First-principles data

Calculations on gaseous OsO3F⁻ (singlet, anion of: fluorotrioxoosmium) with ωB97X-D3(BJ) yield a ∠(O–Os–O)_max of 136 °.